Simulation summary

We ran DFT (PBEsol) on V$_{Ru}$-mediated Ge$_{Ru}$ diffusion in Ru (ruthenium) (path: the lowest for long-range travel) (remark: a rival form or path lies close; this method missed its lab check) and found that its lowest eigenvalue of the saddle-point elastic dipole tensor relative to the orientation-averaged ground state (positive for lattice expansion) is -1.8 eV, its intermediate principal component of the activation elastic dipole, saddle point minus orientation-averaged ground state (positive if it expands the crystal) is 2.6 eV and its largest principal value of the saddle-point elastic dipole tensor relative to the orientationally averaged ground-state dipole tensor (positive for lattice expansion) is 12.3 eV.

When Cu migration by the interstitial mechanism in monoclinic ZrO2 in P21/c (path: the lowest for long-range travel, charge +2) is calculated with DFT (PBEsol) (remark: a rival form or path lies close; the supercell may bias an open shell's anisotropy; not checked against measurements), the lowest eigenvalue of the saddle-point elastic dipole tensor relative to the orientation-averaged ground state (positive for lattice expansion) is -5.3 eV, the intermediate principal component of the activation elastic dipole, saddle point minus orientation-averaged ground state (positive if it expands the crystal) is 12.9 eV and the largest principal value of the saddle-point elastic dipole tensor relative to the orientationally averaged ground-state dipole tensor (positive for lattice expansion) is 19.7 eV.

When V$_{O}$-mediated N$_{O}$ diffusion in monoclinic hafnium oxide (path: the lowest for long-range travel along one line, charge +1) is calculated with r2SCAN meta-GGA (remark: a rival form or path lies close; not checked against measurements), the lowest eigenvalue of the saddle-point elastic dipole tensor relative to the orientation-averaged ground state (positive for lattice expansion) is -8.8 eV, the intermediate principal component of the activation elastic dipole, saddle point minus orientation-averaged ground state (positive if it expands the crystal) is -2.8 eV and the largest principal value of the saddle-point elastic dipole tensor relative to the orientationally averaged ground-state dipole tensor (positive for lattice expansion) is 2.3 eV.

When V$_{Al}$-mediated Mg$_{Al}$ diffusion in Al (aluminum) (path: the lowest for long-range travel) is calculated with RPBE (remark: a rival form or path lies close; the same calculation in PBEsol missed its lab check), the lowest eigenvalue of the saddle-point elastic dipole tensor relative to the orientation-averaged ground state (positive for lattice expansion) is -0.1 eV, the intermediate principal component of the activation elastic dipole, saddle point minus orientation-averaged ground state (positive if it expands the crystal) is 0.3 eV and the largest principal value of the saddle-point elastic dipole tensor relative to the orientationally averaged ground-state dipole tensor (positive for lattice expansion) is 4.6 eV.